DFT results

HSE run on SrF2 (Pnma) finished: calculated E_g (direct) = 9.42 eV
perturbation theory for the dielectric response (r2SCAN) run on tetragonal Br₆PoRb₂ (I4/m) finished: optical dielectric constant entering the Fröhlich polaron model = 3.76